Computed values

cubic NbTaC2 (Fd-3m) was studied in r2SCAN meta-GGA, where its volume equals 11.2 Å³/atom.
Within r²SCAN+D3, orthorhombic Ca(OH)2·H2O (Cmc2_1) is found to have a ρ_calc of 2.09 g/cm³ and an E_compound − E_competing phases of 21 meV atom⁻¹.
Within r2SCAN meta-GGA, Ba2YInSe5 (Cmc21) is found to have a ρ_calc of 5.30 g/cm³, an E_compound − E_competing phases of -4 meV atom⁻¹ and a cohesive energy of 4.51 eV atom⁻¹.
Within r2SCAN meta-GGA, tetragonal AgRh2Zr6 (I4/mcm) is found to have a ρ_calc of 7.86 g/cm³, an E_compound − E_competing phases of 49 meV atom⁻¹, a cohesive energy of 5.70 eV atom⁻¹ and an electronic density of states at the Fermi level N(EF) of 1.03 per eV per atom.
Within r²SCAN+rVV10, rhombohedral Ge2Te3 (R3) is found to have a formation energy per atom of 0.02 eV atom⁻¹.
Within r²SCAN+rVV10, tetragonal Re5Nb12S2 (I4/mmm) is found to have a volume of 16.6 Å³/atom.
FeOCl·H2O (P-1) was studied in r²SCAN+rVV10, where its calculated Eg equals 1.56 eV.
Within r2SCAN meta-GGA, YNi2Si (P63/mmc) is found to have a G of 54 GPa and an E-modulus of 140 GPa.
monoclinic V3CrLiO5 (P2_1/m) was studied in r²SCAN+U, where its formation energy per atom equals -2.21 eV atom⁻¹.
Within r2SCAN meta-GGA, Heusler SnNbCo2 is found to have a G of 85 GPa and an E-modulus of 222 GPa.
monoclinic Hg3Li2Cs2S5 (Cm) was studied in r²SCAN+rVV10, where its total magnetic moment per atom equals 0.00 μB per atom.
Within DFT (PBE), orthorhombic MnMoO4 (manganese molybdate) (Cmcm) is found to have a largest atom-resolved magnetic moment of 3.93 Bohr magnetons, a magnetization of 0.00 T and a ferromagnetic stabilization energy relative to the lowest competing magnetic order of -39.9 meV per magnetic atom.